First-principles data

r2SCAN + Boltzmann transport with a constant mean free path run on tetragonal GeIn4La3 (#140), r2SCAN structure (remark: this method missed its lab check; the mean Hall coefficient's sign depends on the scattering that is assumed; the bands' parts of the mean Hall coefficient nearly cancel, so unequal scattering could change even its sign) finished: ordinary weak-field Hall coefficient at 295 K (negative if electron-like) (field along a) = -0.569 ×10⁻¹⁰ m³/C, ordinary weak-field Hall coefficient at 295 K (negative if electron-like) (field along c) = 7.03 ×10⁻¹⁰ m³/C, ordinary weak-field Hall coefficient at 295 K (negative if electron-like) (averaged over directions) = 1.96 ×10⁻¹⁰ m³/C
HSE06 + Boltzmann transport with a constant mean free path run on Y2C3 (I-43d), r2SCAN structure (remark: the same calculation in r2SCAN missed its lab check) finished: ordinary weak-field Hall coefficient at 295 K (negative if electron-like) = 24.4 ×10⁻¹⁰ m³/C
PBEsol + Boltzmann transport with a constant relaxation time run on Nb, r2SCAN structure (remark: the same calculation in r2SCAN missed its lab check on Hall coefficients for a constant mean free path) finished: ordinary weak-field Hall coefficient at 295 K (negative if electron-like) = 0.775 ×10⁻¹⁰ m³/C
r2SCAN + spin-orbit coupling + Boltzmann transport with a constant mean free path run on D023-Ga3Zr, r2SCAN structure (remark: the same calculation in r2SCAN missed its lab check; so anisotropic that a polycrystal's value can lie far from the mean) finished: ordinary weak-field Hall coefficient at 295 K (negative if electron-like) (field along a) = -1.38 ×10⁻¹⁰ m³/C, ordinary weak-field Hall coefficient at 295 K (negative if electron-like) (field along c) = -0.573 ×10⁻¹⁰ m³/C, ordinary weak-field Hall coefficient at 295 K (negative if electron-like) (averaged over directions) = -1.11 ×10⁻¹⁰ m³/C
PBEsol + Boltzmann transport with a constant mean free path run on C14 Laves phase Na2Ba (P63/mmc), r2SCAN structure (remark: the same calculation in r2SCAN missed its lab check; a lower, magnetic state may exist) finished: ordinary weak-field Hall coefficient at 295 K (negative if electron-like) (field along a) = -17.0 ×10⁻¹⁰ m³/C, ordinary weak-field Hall coefficient at 295 K (negative if electron-like) (field along c) = -6.16 ×10⁻¹⁰ m³/C, ordinary weak-field Hall coefficient at 295 K (negative if electron-like) (averaged over directions) = -13.4 ×10⁻¹⁰ m³/C
HSE06 + Boltzmann transport with a constant mean free path run on Hf3Nb2Ga3 (P63/mcm), r2SCAN structure (remark: the same calculation in r2SCAN missed its lab check; a component's sign depends on the scattering that is assumed) finished: ordinary weak-field Hall coefficient at 295 K (negative if electron-like) (field along a) = -7.98 ×10⁻¹⁰ m³/C, ordinary weak-field Hall coefficient at 295 K (negative if electron-like) (field along c) = -8.18 ×10⁻¹⁰ m³/C, ordinary weak-field Hall coefficient at 295 K (negative if electron-like) (averaged over directions) = -8.05 ×10⁻¹⁰ m³/C
r2SCAN + Boltzmann transport with a constant mean free path run on KC8 (Fddd), r2SCAN structure, axes a < b < c (remark: this method missed its lab check; a component's sign depends on the scattering that is assumed; so anisotropic that a polycrystal's value can lie far from the mean) finished: ordinary weak-field Hall coefficient at 295 K (negative if electron-like) (field along a) = -14.2 ×10⁻¹⁰ m³/C, ordinary weak-field Hall coefficient at 295 K (negative if electron-like) (field along b) = -3.05 ×10⁻¹⁰ m³/C, ordinary weak-field Hall coefficient at 295 K (negative if electron-like) (field along c) = 0.134 ×10⁻¹⁰ m³/C, ordinary weak-field Hall coefficient at 295 K (negative if electron-like) (averaged over directions) = -5.70 ×10⁻¹⁰ m³/C
LAK + Boltzmann transport with a constant relaxation time run on orthorhombic BaIn2Pt (#63), r2SCAN structure, axes a < c < b (remark: the same calculation in r2SCAN missed its lab check on Hall coefficients for a constant mean free path; the mean Hall coefficient's sign depends on the scattering that is assumed) finished: ordinary weak-field Hall coefficient at 295 K (negative if electron-like) (field along a) = -2.25 ×10⁻¹⁰ m³/C, ordinary weak-field Hall coefficient at 295 K (negative if electron-like) (field along b) = 5.61 ×10⁻¹⁰ m³/C, ordinary weak-field Hall coefficient at 295 K (negative if electron-like) (field along c) = 1.49 ×10⁻¹⁰ m³/C, ordinary weak-field Hall coefficient at 295 K (negative if electron-like) (averaged over directions) = 1.62 ×10⁻¹⁰ m³/C
PBEsol + Boltzmann transport with a constant mean free path run on rocksalt AsSc, r2SCAN structure (remark: the same calculation in r2SCAN missed its lab check; the mean Hall coefficient's sign depends on the scattering that is assumed) finished: ordinary weak-field Hall coefficient at 295 K (negative if electron-like) = -4.59 ×10⁻¹⁰ m³/C
r2SCAN + spin-orbit coupling + Boltzmann transport with a constant mean free path run on orthorhombic PtSnY (#62), r2SCAN structure, axes b < a < c (remark: the same calculation in r2SCAN missed its lab check; a component's sign depends on the scattering that is assumed; so anisotropic that a polycrystal's value can lie far from the mean) finished: ordinary weak-field Hall coefficient at 295 K (negative if electron-like) (field along a) = 5.53 ×10⁻¹⁰ m³/C, ordinary weak-field Hall coefficient at 295 K (negative if electron-like) (field along b) = -1.48 ×10⁻¹⁰ m³/C, ordinary weak-field Hall coefficient at 295 K (negative if electron-like) (field along c) = 3.13 ×10⁻¹⁰ m³/C, ordinary weak-field Hall coefficient at 295 K (negative if electron-like) (averaged over directions) = 2.39 ×10⁻¹⁰ m³/C
PBEsol + Boltzmann transport with electron-phonon scattering run on cubic InIrLi2 (#216) (remark: the same calculation in r2SCAN missed its lab check on Hall coefficients for a constant mean free path) finished: ordinary weak-field Hall coefficient at 295 K (negative if electron-like) = 1.13 ×10⁻¹⁰ m³/C, phonon-limited Hall mobility at 295 K = 15 cm²/(V s)
PBEsol + Boltzmann transport with a constant mean free path run on Ti2Ni-type Hf2Rh, r2SCAN structure (remark: the same calculation in r2SCAN missed its lab check; the mean Hall coefficient's sign depends on the scattering that is assumed; may not be converged) finished: ordinary weak-field Hall coefficient at 295 K (negative if electron-like) = -0.109 ×10⁻¹⁰ m³/C